Simulation summary

Task: estimate the HSE result for CaZr(BO<sub>3</sub>)<sub>2</sub> [P6<sub>3</sub>/m].
Answer: calculated smallest direct gap 6.23 eV

Q: What does r²SCAN+U give for Y4Fe3O12 [C2]?
A: The calculated smallest direct gap is 0.72 eV.